COOH adsorbed on (CH$_{3}$)$_{3}$CN-precovered Mo(110) with 2.9 (CH$_{3}$)$_{3}$CN per nm², supercell area of 1.75 nm² by rev-vdW-DF2 → shortest O-Mo distance (adsorbate O, surface Mo) 2.16 Å, shortest C-Mo distance (adsorbate C, surface Mo) 2.10 Å, longest O-C bond length in the adsorbate 1.41 Å, d_O–H of the adsorbed species 0.99 Å